{"formula": "SnS", "case": "isolated sheet", "xc": "HSE06", "electron affinity χ [eV]": 3.5}
{"formula": "CdMnCl4", "case": "sheet", "xc": "PW91", "electron affinity χ [eV]": 4.5}
{"formula": "MgGeBr5Cl", "case": "isolated sheet", "xc": "PBEsol", "electron affinity χ [eV]": 5.4}
{"formula": "PbBr2", "case": "isolated sheet, under an in-plane biaxial strain of +2.4%", "xc": "HSE06@PBE", "electron affinity χ [eV]": 4.0}
{"formula": "HgPSeS2", "case": "isolated sheet, in the HgSbSeS2 lattice", "xc": "PBE", "electron affinity χ [eV]": 4.3}
{"formula": "ZrSeTe", "case": "isolated sheet", "xc": "HSE06", "remark": "doubtful", "electron affinity χ [eV]": 5.1}
{"formula": "NbWReS6", "case": "isolated sheet", "xc": "LDA", "electron affinity χ [eV]": 4.7}
{"formula": "SrSn3O4", "case": "isolated sheet", "xc": "PBEsol", "remark": "doubtful", "electron affinity χ [eV]": 1.3}
{"formula": "Sb2SeTe2", "case": "sheet, +1% biaxial strain in its plane", "xc": "HSE06@PBE", "remark": "doubtful", "electron affinity χ [eV]": 4.7}
{"formula": "Hf4ZrSnS12", "case": "isolated sheet", "xc": "PBEsol", "electron affinity χ [eV]": 5.7}
{"formula": "GaS", "case": "isolated sheet, under an in-plane biaxial strain of +2.4%", "xc": "PBE0", "electron affinity χ [eV]": 3.8}
{"formula": "SnO", "case": "isolated sheet", "xc": "LDA", "electron affinity χ [eV]": 2.5}
{"formula": "ZrSnS2Se2", "case": "isolated sheet", "xc": "LAK", "remark": "doubtful", "electron affinity χ [eV]": 6.2}
{"formula": "Bi2Se3", "case": "sheet", "xc": "PBEsol", "electron affinity χ [eV]": 5.1}
{"formula": "Sn3Se4S2", "case": "isolated sheet, uniaxially strained in-plane by +2%, normal to a shortest lattice vector, remaining dimensions unchanged", "xc": "HSE06@PBE", "electron affinity χ [eV]": 5.1}
{"formula": "GeSb2Se4", "case": "isolated sheet", "xc": "r2SCAN", "remark": "doubtful", "electron affinity χ [eV]": 5.5}
{"formula": "BaSb2Te4", "case": "isolated sheet", "xc": "r2SCAN", "electron affinity χ [eV]": 4.4}
{"formula": "Bi3SbTe6", "case": "sheet, +2.4% biaxial strain in its plane", "xc": "PBE", "electron affinity χ [eV]": 4.7}
{"formula": "Ga3TeSeS", "case": "isolated sheet, under an in-plane biaxial strain of +1.5%", "xc": "PBE", "electron affinity χ [eV]": 3.9}
{"formula": "MoSe2", "case": "isolated sheet", "xc": "PBE+rVV10L", "electron affinity χ [eV]": 3.8}
{"formula": "TiS2", "case": "isolated sheet", "xc": "HSEsol", "electron affinity χ [eV]": 5.5}
{"formula": "GeSb2SeTe3", "case": "sheet, +2% uniaxial strain along a shortest lattice vector", "xc": "r²SCAN+rVV10", "remark": "doubtful", "electron affinity χ [eV]": 5.4}
{"formula": "As2S3", "case": "isolated sheet", "xc": "PBEsol", "electron affinity χ [eV]": 4.5}